First-principles data

[DFT-r2SCAN] face-centred cubic Ir(111) / C / face-centred cubic Ir(111) stack with C at 12.1 × 10¹⁴ cm⁻², listed from the bottom up, close-packed rows parallel, the two leads aligned (remark: this method missed its lab check; an idealized interface; a lower structure may exist): minimum work of separation = 3.09 J/m²
[RPBE] bcc W(110)–fcc Cu(111) heterointerface (interfacial O, Γ = 7 atoms/nm²), listed from the bottom up, matched at 14:18 surface cells, strained by up to 1.3%, each crystal's close-packed rows turned from the last one's by 6° (remark: the same calculation in r2SCAN missed its lab check; an idealized interface): minimum work of separation = 1.21 J/m²
[DFT-PBEsol] contact between two silicon-terminated (111) faces of fluorite-phase NiSi₂ with 8 oxygen atoms per square nanometer in between, listed from the bottom up, close-packed rows parallel, the two leads twinned (remark: the same calculation in r2SCAN missed its lab check; an idealized interface; the parted faces rebuild): minimum work of separation = 1.41 J/m²
[RPBE] Sigma-3 (11-1)/(-1-15)[1-10] asymmetric tilt grain boundary in face-centered cubic Ag (remark: not checked against measurements; a lower structure may exist; may depend on the cell's size; the boundary is a wide layer): work of separation (W_sep) = 0.88 J/m²
[RPBE] (120) twin interface in TiSi₂ (C54 structure), with a the shortest axis and c the longest (remark: not checked against measurements; a lower structure may exist): work of separation (W_sep) = 2.42 J/m²
[RPBE] (31-43) twin boundary in A3 Os (remark: not checked against measurements): work of separation (W_sep) = 4.67 J/m²
[RPBE] Σ59 (7-13)[11-2] symmetric tilt grain boundary in CsCl-type IrAl (remark: not checked against measurements): work of separation (W_sep) = 2.86 J/m²
[DFT-r2SCAN] (102)[010] STGB in rutile SnO₂ (remark: not checked against measurements): work of separation (W_sep) = 2.54 J/m²
[RPBE] bcc Nb grain boundary (symmetric tilt, Σ19, GB plane (331), rotation axis [1-10]) (remark: not checked against measurements; the work of separation may be too high; may not be converged; may depend on the cell's size): work of separation (W_sep) = 3.17 J/m²
[DFT-HSE06] Σ3 (771)_1/(113)_2 ATGB (rotation axis [1-10]) in diamond-cubic Ge (remark: not checked against measurements; a lower structure may exist; may not be converged): work of separation (W_sep) = 2.05 J/m²
[RPBE] Σ43 (556)[1-10] symmetric tilt grain boundary in bcc W (remark: not checked against measurements): work of separation (W_sep) = 4.44 J/m²
[RPBE] Σ25 (534)[11-2] symmetric tilt grain boundary in CsCl-type NiAl (remark: not checked against measurements; the work of separation may be too high; may not be converged; the cut leaves faces that lie above the crystal's plain ones): work of separation (W_sep) = 2.78 J/m²
[DFT-HSE06] the Σ83 (119)[1-10] symmetric tilt grain boundary in rock-salt MgO (remark: not checked against measurements): work of separation (W_sep) = 0.84 J/m²
[RPBE] Σ = 19 (532)[-111] symmetrical tilt boundary in CsCl-type RhAl (remark: not checked against measurements): work of separation (W_sep) = 2.61 J/m²
[RPBE] Σ3 (22-1)/(001)[1-10] asymmetric tilt grain boundary in fluorite CoSi2 (remark: not checked against measurements; may include another fault beside the boundary; a lower structure may exist; may not be converged): work of separation (W_sep) = 2.74 J/m²
[DFT-r2SCAN] (-221) twin plane in monoclinic HfO₂ (remark: not checked against measurements; may depend on the cell's size): work of separation (W_sep) = 1.59 J/m²
[RPBE] face-centred cubic Al(111) / O / face-centred cubic Al(111) stack with O at 14.5 × 10¹⁴ cm⁻², listed from the bottom up, close-packed rows parallel, the two leads twinned (remark: the same calculation in r2SCAN missed its lab check; an idealized interface; the parted faces rebuild): minimum work of separation = 0.32 J/m²
[RPBE] the Σ83 (735)[11-2] symmetric tilt grain boundary in rock-salt HfN (remark: not checked against measurements): work of separation (W_sep) = 2.43 J/m²
[DFT-r2SCAN] the Σ17 (410)[001] symmetric tilt grain boundary in bcc Mo (remark: not checked against measurements): work of separation (W_sep) = 4.69 J/m²
[DFT-r2SCAN] (31-41) twin boundary in TiB₂ with the AlB₂ structure (remark: not checked against measurements): work of separation (W_sep) = 4.80 J/m²
[DFT-r2SCAN] the Σ9 (114)[1-10] symmetric tilt grain boundary in rock-salt TiC (remark: not checked against measurements): work of separation (W_sep) = 3.54 J/m²
[DFT-PBEsol] the (111)[1-10] symmetric tilt grain boundary in C11b MoSi2 (remark: not checked against measurements): work of separation (W_sep) = 3.37 J/m²
[DFT-PBEsol] Σ19 (331)[1-10] symmetric tilt grain boundary in rock-salt TaC (remark: not checked against measurements): work of separation (W_sep) = 5.14 J/m²
[DFT-PBEsol] Σ3 [1-10] (77-8)_1/(-1-14)_2 asymmetric tilt boundary in a bcc Ta bicrystal (remark: not checked against measurements; the work of separation may be too high; may not be converged): work of separation (W_sep) = 5.47 J/m²
[DFT-PBEsol] the Σ41 (443)[1-10] symmetric tilt grain boundary in fcc Cu (remark: not checked against measurements; a lower structure may exist; may depend on the cell's size): work of separation (W_sep) = 2.91 J/m²
[DFT-PBEsol] Σ5 (740)/(810) asymmetric tilt grain boundary with a [001] tilt axis in FCC Rh (remark: not checked against measurements): work of separation (W_sep) = 4.24 J/m²
[DFT-r2SCAN] Σ3 (441)_1/(225)_2 ATGB (rotation axis [1-10]) in diamond-cubic Si (remark: not checked against measurements): work of separation (W_sep) = 2.97 J/m²
[RPBE] Σ9 (114)[1-10] symmetric tilt grain boundary in L12 Al3Sc (remark: not checked against measurements): work of separation (W_sep) = 1.90 J/m²
[RPBE] bcc Mo(110) / 3.5 O atoms per nm² / bcc W(110) junction, listed from the bottom up, strained by up to 0.3%, close-packed rows parallel (remark: the same calculation in r2SCAN missed its lab check; an idealized interface): minimum work of separation = 3.86 J/m²
[DFT-PBEsol] bcc Mo(110) / 7.2 C atoms per nm² / hcp Ru(0001) junction, listed from the bottom up, matched at 14:15 surface cells, strained by up to 1.4%, each crystal's close-packed rows turned from the last one's by 11° (remark: the same calculation in r2SCAN missed its lab check; an idealized interface; the parted faces rebuild; a lower structure may exist): minimum work of separation = 4.91 J/m²
[DFT-PBEsol] hcp Ru(0001) / hcp Ru(0001) interface with 7 F atoms per nm² inserted, listed from the bottom up, close-packed rows parallel (remark: the same calculation in r2SCAN missed its lab check; an idealized interface): minimum work of separation = 2.96 J/m²
[RPBE] hcp Ru(0001) / 7.1 C atoms per nm² / fcc Rh(111) junction, listed from the bottom up, strained by up to 0.3%, close-packed rows parallel (remark: the same calculation in r2SCAN missed its lab check; an idealized interface; a lower structure may exist): minimum work of separation = 2.97 J/m²